DFT results

HSE06 (partly with r²SCAN force constants) + T-matrix and Boltzmann transport run on wurtzite AlN, substitutional P impurity at the Al site, BTE-RTA, T = 300 K, off-centre P with q = -2, n_def = 1 × 10^20 cm^-3, phonon–electron scattering omitted (remark: the same calculation in r2SCAN missed its lab check on dopants that give free carriers; the defect's scattering is probably a little low) finished: phonon frequency (below which 50% of the heat is carried) = 4.4 THz, phonon mean free path (below which 50% of the heat is carried) = 86 nm